TPSS gives cubic Pt₄Mg₃YSb₄ [P4̄3m] (remark: doubtful: it includes the strain energy of another functional's geometry) a mixing energy relative to MgPtSb and YPtSb in the F4̄3m structure of 18.86 meV atom⁻¹.